DFT results

Q: What does PBEsol give for KCsLiVTe4 in I-4 (remark: doubtful)?
A: The direction-averaged optical dielectric constant is 7.786 and the long-wavelength index of refraction (isotropic average) is 2.790.

Task: estimate the PBEsol result for monoclinic Bi1 Cl1 I2 Mg3 in Pm (remark: doubtful).
Answer: direction-averaged optical dielectric constant 5.492 and long-wavelength index of refraction (isotropic average) 2.344

Q: What does HLE16 give for triclinic Al1 In1 Se2 in P1̄?
A: The direction-averaged optical dielectric constant is 7.501 and the long-wavelength index of refraction (isotropic average) is 2.739.

Task: estimate the PBEsol result for monoclinic Ac4 N2 O3 in C2/m.
Answer: direction-averaged optical dielectric constant 5.795 and long-wavelength index of refraction (isotropic average) 2.407